compound  space group  system  functional  remark  result  experimental value
rhombohedral Ti2NO (11-20)  R-3m, rhombohedral  slab thickness = 4.5 Å  PBE  doubtful: it includes the strain energy of another functional's geometry  specific surface energy 2.3 J/m2  -
MgZnO2  R-3m  neutral O vacancy, 28-atom cell, from the pure elements  AM05  doubtful: it includes the strain energy of another functional's geometry  ΔEf 5.3 eV  -
monoclinic WMoGe2Si2  C2/m, monoclinic  -  PBE  -  lattice parameter along the a axis 8.723 angstrom; b-axis length 3.281 angstrom; lattice parameter c 6.570 angstrom; ρ 9.179 g cm⁻³; mean nearest-neighbour distance 2.651 angstrom; β (conventional cell) 112.2 degrees  -
monoclinic Mg2CdIn2SiO8  Cm, monoclinic  -  PBE  doubtful: the cell and its end members may not have kept one structure  formation energy referenced to the Cm phases of Cd3In2SiO8 and Mg3In2SiO8 6.204 meV per atom  -
Mg4HfZrO8  C2/m  neutral Hf-on-Mg antisite (4-fold site), 28-atom cell, from the pure elements  PET-OMat-S+D3(BJ) (machine-learned potential)  -  ΔEf 1.9 eV  -
PdS2  -  neutral S vacancy (V_{S}) in a sheet, supercell of 24 atoms, under sulfur-rich conditions  PBEsol  -  ΔEf 2.3 eV  -
trigonal MgZnSe2 (11-20)  P3m1, trigonal  slab thickness = 6.2 Å  PBE  -  mean nearest-neighbour distance 2.461 angstrom; z_max − z_min of the slab's atomic positions 4.512 angstrom; shortest interatomic distance 2.392 angstrom  -
monoclinic SnGeSeTe  Pm, monoclinic  -  MACE-MPA-0 (machine-learned potential)  doubtful: it includes the strain energy of another functional's geometry  E_form -0.2 eV atom⁻¹  -
trigonal Nb2O3Se  P3m1, trigonal  substitutional Ta impurity at the Nb site (Ta_{Nb}) (3-fold site), 25% Ta-doped, at a (0001) biaxial strain of -3% (ordered structure's axes)  PBE  doubtful  electronic DOS in a window of about ±0.4 eV centered on the Fermi energy 0.759 states/eV per atom  -
schiavinatoite (BNbO4)  -  -  PBEsol  -  E_form -2.7 eV atom⁻¹  -
tetragonal SnSiO4  P-421m, tetragonal  neutral Si vacancy (V_{Si}), 24-atom cell, chemical potentials of the pure elements  SevenNet-l3i5 (machine-learned potential)  -  ΔEf 12.9 eV  -
Ba3Sr  Fm-3m  (110) surface, 10.3 Å film  PBEsol  -  specific surface energy 0.4 J/m2  -
YNiRh4  Cmmm  -  PBEsol  -  ρ 9.898 g cm⁻³; mean nearest-neighbour distance 2.572 angstrom; lattice parameter along the a axis 5.181 angstrom; b-axis length 8.575 angstrom; lattice parameter c 4.223 angstrom; average distance from Ni to its 6 nearest neighbors 2.503 angstrom  -
tetragonal LaCuOS  P4/nmm, tetragonal  substitutional Se impurity at the S site (Se_{S}), 1 of 8 replaced  r2SCAN  -  substitution energy 0.2 eV  -
R8 Ge  -  substitutional Ga (Ga_{Ge}) (site 1 of 2), 1 of 32 replaced  rSCAN  doubtful: it includes the strain energy of another functional's geometry  substitution energy 0.1 eV  -
orthorhombic In2GaN3  Cmc21, orthorhombic  -  PBE  -  lattice parameter along the a axis 3.446 angstrom; b-axis length 18.08 angstrom; lattice parameter c 5.589 angstrom; ρ 6.511 g cm⁻³; mean nearest-neighbour distance 2.073 angstrom; average distance from Ga to its 4 nearest neighbors 2.004 angstrom  -
A7 P  R-3m  -  LDA  -  electronic DOS in a window of about ±0.4 eV centered on the Fermi energy 0.227 states/eV per atom; isotropic Poisson ratio (VRH) 0.104  P (white, I-43m): Poisson's ratio 0.335
rhombohedral CdTiO3  R3c, rhombohedral  -  PBEsol  -  ρ 6.153 g cm⁻³; mean nearest-neighbour distance 1.942 angstrom; lattice parameter along the a axis 5.346 angstrom; lattice parameter c 13.63 angstrom; average distance from Ti to its 6 nearest neighbors 1.984 angstrom  CdTiO3 (orthorhombic, Pnma): density 6.5 g/cm³ (298 K)
tetragonal AgReO4  I41/a, tetragonal  neutral O vacancy (V_{O}), 24-atom cell, chemical potentials of the pure elements  SevenNet-0 (machine-learned potential)  -  ΔEf 3.3 eV  -
hexagonal ScHfSi  P63/mmc, hexagonal  neutral Sc vacancy (V_{Sc}), 36-atom cell, chemical potentials of the pure elements  PBE  doubtful: it includes the strain energy of another functional's geometry  ΔEf 1.6 eV  -
rhombohedral Cd5STe4 (11-20)  R3m, rhombohedral  slab thickness = 9.2 Å  PBE+D3  -  ionization potential (IP) 5.4 eV  -
monoclinic TaW5Nb2C6  Pm, monoclinic  -  PBEsol  -  cell volume per atom 11 Å³/atom  -
TaNbO5  P21/m  V substituting for Ta, 1 in 4  PBEsol  -  theoretical maximum bandgap in the neighbourhood of the Fermi energy 1.404 eV; theoretical HOMO-LUMO gap 1.404 eV  -
tetragonal VCoNiSi6 (100)  I4mm, tetragonal  slab thickness = 5.4 Å  PBE  doubtful: the cell's symmetry or starting geometry may have kept it from a lower structure  mean nearest-neighbour distance 2.342 angstrom; z_max − z_min of the slab's atomic positions 3.754 angstrom; shortest interatomic distance 2.266 angstrom  -